DFT results

YCu2Si2 (I4/mmm) (r2SCAN structure) was studied in DFT-r2SCAN, where its mean Fermi velocity equals 8.34 ×10⁵ m/s.